{"compound": "(110)-oriented Rb2Se3 surface", "space_group": "Cmc21", "system": "18.7 Å film", "method": "PBE+D3", "remark": "doubtful: it includes the strain energy of another functional's geometry", "surface energy γ [J/m2]": 0.36}